{"formula": "SrAlH5", "sg": "Pbcm, no. 57", "xc": "r2SCAN", "average on-site harmonic force constant for strontium [N/m]": 77, "average on-site harmonic force constant for aluminum [N/m]": 243, "average on-site harmonic force constant for hydrogen [N/m]": 73}